First-principles data

Compound	Space group	System	Functional	Remark	Result
Ag at the Σ19 (116)[1-10] STGB in bcc Mo	-	one solute atom per 0.61 nm²	r2SCAN meta-GGA	not checked against measurements	free-surface segregation energy, ΔE_seg^FS, relative to substitutional solute in bulk Mo, with the solute where cleavage leaves it (negative = segregation favored) -2.03 eV
a-Si3N4 (4.3 F nm⁻², 4.3 NH nm⁻²)	-	etch step (*N)SiF3 + HCl(g) → *NH + SiClF3(g) (HCl breaking the last Si-N back bond; once the site has reacted with 2 HF), at the Si that starts bonded to F at 1.57, F at 1.57, F at 1.58 and N at 1.68 Å, whose 1.68 Å bond breaks, 1.16 nm² cell	r2SCAN+rVV10	its edge-sharing tetrahedra may be unusually reactive; one patch of a glass that a learned potential made; one site of one small amorphous model; the reference surface relaxed to a lower form; the surface is metastable, as it has a lower form	highest occupied orbital energy ε_HOMO of the slab relative to E_vac (post-step, any volatile product removed) -5.73 eV; E_LUMO − E_vac of the slab (after the step, any gaseous product desorbed) -1.52 eV; Δμ per cell along the outward normal (final minus initial surface, any gaseous product removed) 0.42 e Å
amorphous InGaZnO4 of low density (4.75 g/cm³)	-	O atom (bonded to 2 In and 2 Ga at 1.88 to 2.27 Å), defect-free, quenched sample 3	HSE06 on r2SCAN geometries	such values missed their lab check; a learned potential made the glass	C_Q(¹⁷O) 2.55 MHz
diamond cubic Si	No. 227	substitutional strontium dopant (Sr_Si), with the pure elements as reservoirs	r2SCAN with HSE06 band edges	not converged with the cell's size; not checked against measurements	defect formation enthalpy with the Fermi energy at midgap 3.35 eV; preferred defect charge q with the electron chemical potential at mid-gap 1 e